PET-OMat-S (machine-learned potential) predicts that MoV [Pm-3m] has a longitudinal acoustic velocity (polycrystalline average) of 5.780 km s⁻¹, a polycrystalline transverse sound velocity of 2.370 km s⁻¹ and a Debye temperature from elastic constants of 327.8 K.